DFT results

At the mBEEF level, the V$_{\mathrm{Cl}}^{0}$ defect in CdCl$_6$Cs$_2$Sr (Fm$\bar{3}$m, no. 225) (30-atom cell) shows a total spin moment per cell of 1.001 μ_B and a maximum local spin moment of 0.266 μ_B. According to HLE17, a neutral As vacancy (site 1 of 2) in YScAs2O8 (I-4m2) (36-atom cell) has a total spin moment per cell of 4.995 μ_B and a maximum local spin moment of 1.000 μ_B. According to PBEsol, the Ar$_{\mathrm{i}}^{0}$ defect in CaGe$_2$MnO$_7$ (C2, no. 5) (33-atom cell) has a total spin moment per cell of 9 μ_B and a maximum local spin moment of 2.509 μ_B. According to r2SCAN, a neutral Cd-on-Te antisite (site 6 of 6) in CdHgTe2 (P3m1) (36-atom cell) (remark: doubtful) has a total spin moment per cell of 0.444 μ_B and a maximum local spin moment of 0.054 μ_B. According to TPSS, the Pt$_{\mathrm{Mg}}$ defect in MgO$_2$ (Pa$\bar{3}$, no. 205) (25% Pt) has a total spin moment per cell of 2 μ_B and a maximum local spin moment of 0.283 μ_B. According to LDA, the Ba$_{\mathrm{K}}$ defect in KNbO$_4$Rb$_2$ (I$\bar{4}$2m, no. 121) (1 in 4) (remark: doubtful) has a total spin moment per cell of 0.000 μ_B and a maximum local spin moment of 0.000 μ_B. According to r²SCAN+rVV10, the P$_{\mathrm{S}}$ defect (site 3 of 3) in AlLa$_3$NiS$_7$ (P6$_3$, no. 173) (1 in 28) (remark: not the ground state) has a total spin moment per cell of 9 μ_B and a maximum local spin moment of 1.419 μ_B. At the vdW-DF-cx level, the Bi$_{\mathrm{Se}}$ defect in FrScSe$_2$ (P6$_3$/mmc, no. 194) (1 in 16) (remark: doubtful: the moment doesn't fit the electron count, so bands are partly filled on this k-mesh) shows a total spin moment per cell of 0.556 μ_B and a maximum local spin moment of 0.213 μ_B. According to PBEsol, the Cu$_{\mathrm{Si}}$ defect in Mg$_2$O$_4$Si (Cmc2$_1$, no. 36) (1 in 6) (remark: doubtful: the cell isn't fully relaxed) has a total spin moment per cell of 1 μ_B and a maximum local spin moment of 0.423 μ_B. According to r2SCAN, the N$_{\mathrm{O}}$ defect in ClIOPb$_2$ (C2/m, no. 12) (1 in 6) has a total spin moment per cell of 1 μ_B and a maximum local spin moment of 0.730 μ_B. At the HSE06 level, the Cd$_{\mathrm{In}}$ defect in InMgO$_4$V (Imma, no. 74) (1 in 4) shows a total spin moment per cell of 7 μ_B and a maximum local spin moment of 1.661 μ_B. According to r2SCAN, the v$_{\mathrm{O}}^{0}$ defect (site 1 of 6) in MgO$_6$Sc$_2$V (P1, no. 1) (30-atom cell) has a total spin moment per cell of 5 μ_B and a maximum local spin moment of 1.545 μ_B. According to rMS-RPBEl, the O$_{\mathrm{F}}$ defect (site 3 of 3) in B$_2$F$_8$V (C2/m, no. 12) (6.25% O) has a total spin moment per cell of 5 μ_B and a maximum local spin moment of 2.734 μ_B. At the OFR2 level, the W$_{\mathrm{Ti}}$ defect in half-Heusler GePtTi (F$\bar{4}$3m, no. 216) (1 in 8) (remark: doubtful: the moment doesn't fit the electron count, so bands are partly filled on this k-mesh) shows a total spin moment per cell of 1.778 μ_B and a maximum local spin moment of 0.841 μ_B. According to rev-vdW-DF2, the Ga$_{\mathrm{As}}^{0}$ defect in ordered In$_{0.75}$Ga$_{0.25}$P$_{0.75}$As$_{0.25}$ (Amm2, no. 38) (32-atom cell) (remark: doubtful: the moment doesn't fit the electron count, so bands are partly filled on this k-mesh) has a total spin moment per cell of 0.555 μ_B and a maximum local spin moment of 0.067 μ_B. At the r²SCAN+rVV10 level, Br substituting for O in Fe2O3 (R-3c) (1 in 24) (remark: doubtful: the cells may be in different spin or electronic states, so their differences needn't come from the stated change) shows a total spin moment per cell of 79 μ_B. According to AM05+U+SOC, Hf substituting for Sn in Sn2TiO4 (P42/mbc) (1 in 8) (remark: doubtful: the moment doesn't fit the electron count, so bands are partly filled on this k-mesh) has a total spin moment per cell of 1.051 μ_B, a maximum local spin moment of 0.235 μ_B and a largest absolute orbital contribution to an atom's magnetic moment of 0.035 μ_B. At the HLE17 level, the Cl$_{\mathrm{O}}$ defect in γ-Ni$_2$O$_4$Si (1 in 16) shows a total spin moment per cell of 15 μ_B and a maximum local spin moment of 1.568 μ_B. At the LDA level, a neutral Al vacancy (site 1 of 2) in Al2TaNbO8 (Cm) (36-atom cell) shows a total spin moment per cell of 1.067 μ_B and a maximum local spin moment of 0.485 μ_B. According to r2SCAN, the V$_{\mathrm{As}}^{0}$ defect (site 1 of 2) in As$_2$B$_4$PSb (R3m, no. 160) (32-atom cell) has a total spin moment per cell of 1 μ_B. At the r²SCAN+D3(BJ) level, the V$_{\mathrm{Ca}}^{0}$ defect (4-fold site) in Ca$_3$N$_3$Nb (Cmcm, no. 63) (28-atom cell) (remark: doubtful: the moment doesn't fit the electron count, so bands are partly filled on this k-mesh) shows a total spin moment per cell of 0.667 μ_B and a maximum local spin moment of 0.078 μ_B. At the r2SCAN level, the Mg$_{\mathrm{Ni}}$ defect (site 1 of 2) in alpha-MoNiO$_4$ (C2/m, no. 12) (1 in 4) shows a total spin moment per cell of 5.998 μ_B and a maximum local spin moment of 1.653 μ_B. At the PBEsol+SOC level, the K$_{\mathrm{i}}^{0}$ defect in BiBr$_6$KNa$_2$ (R3, no. 146) (30-atom cell) (remark: doubtful: the moment doesn't fit the electron count, so bands are partly filled on this k-mesh) shows a total spin moment per cell of 0.510 μ_B, a maximum local spin moment of 0.211 μ_B and a largest absolute orbital contribution to an atom's magnetic moment of 0.073 μ_B. At the r2SCAN level, the As$_{\mathrm{Se}}$ defect (3-fold site) in BaSe$_3$Si (C2/m, no. 12) (8.33% As) shows a total spin moment per cell of 1 μ_B and a maximum local spin moment of 0.343 μ_B. According to HSE06, Hf substituting for V in Cu3V2O8 (P-1) (1 in 4) (remark: doubtful: two programs disagree under PBEsol) has a total spin moment per cell of 5 μ_B. At the SCAN+rVV10 level, the V$_{\mathrm{N}}^{0}$ defect (site 6 of 8) in ordered In$_{0.5}$Ga$_{0.125}$Al$_{0.375}$N (Cm, no. 8) (32-atom cell) (remark: doubtful) shows a total spin moment per cell of 0.242 μ_B and a maximum local spin moment of 0.030 μ_B. According to BLYP, the Li$_{\mathrm{i}}^{0}$ defect in cotunnite-type F$_2$Mn (Pnma, no. 62) (24-atom cell) (remark: not the ground state) has a total spin moment per cell of 39 μ_B and a maximum local spin moment of 4.624 μ_B. According to PBEsol, Ti substituting for V in Ag2VAsO6 (P-1) (1 in 4) has a total spin moment per cell of 0.958 μ_B and a maximum local spin moment of 0.113 μ_B. According to TM, Pt substituting for Al in WAlO4 (C2/m) (1 in 8) (remark: doubtful: the moment doesn't fit the electron count, so bands are partly filled on this k-mesh) has a total spin moment per cell of 0.889 μ_B and a maximum local spin moment of 0.247 μ_B. According to PBEsol, the V$_{\mathrm{P}}^{0}$ defect (site 1 of 3) in Al$_4$As$_4$B$_3$P$_3$ (R3m, no. 160) (56-atom cell) (remark: doubtful: the moment doesn't fit the electron count, so bands are partly filled on this k-mesh) has a total spin moment per cell of 1.828 μ_B and a maximum local spin moment of 0.111 μ_B. According to r2SCAN, the V$_{\mathrm{Al}}^{0}$ defect (site 2 of 3) in ordered In$_{0.4}$Al$_{0.6}$P$_{0.2}$Sb$_{0.8}$ (Imm2, no. 44) (50-atom cell) (remark: doubtful: the moment doesn't fit the electron count, so bands are partly filled on this k-mesh) has a total spin moment per cell of 1.25 μ_B and a maximum local spin moment of 0.194 μ_B. According to PBEsol, the Li$_{\mathrm{i}}^{0}$ defect in CsF$_6$KSe (P312, no. 149) (27-atom cell) has a total spin moment per cell of 1 μ_B and a maximum local spin moment of 0.088 μ_B.